At the WC level, rhombohedral PtNi3 [R-3m, #166] shows a theoretical band gap of 0.00 eV.
According to r2SCAN+rVV10, monoclinic ScInSi2O7 [C2, #5] has a theoretical band gap of 4.24 eV.
At the r2SCAN0 level, PbSi3C4 [P3m1] (+1.5% uniaxial strain along [11-20]) shows a theoretical band gap of 1.83 eV.
At the r²SCAN level, trigonal Ru3Ni5Ge2Si2 [P3m1, #156] (+0.8% (0001) biaxial strain) shows a theoretical band gap of 0.00 eV.
According to PBE0@PBE, hexagonal Y2InGaO6 [P-6m2, #187] (strained +1.2% in shear between [11-20] and [0001]) has a theoretical band gap of 4.43 eV.
According to AM05, orthorhombic NbOS [Cmmm, #65] has a theoretical band gap of 0.00 eV.
At the vdW-DF-C09 level, MgZnO2 [P3m1] (-1.5% biaxial strain in the (0001) plane) shows a theoretical band gap of 1.84 eV. Experimentally, Mg0.5Zn0.5O (alloy) has a band gap of 4.5 eV (film).
At the HSE level, monoclinic Ga3Al5N8 [Pm, #6] shows a theoretical band gap of 4.56 eV.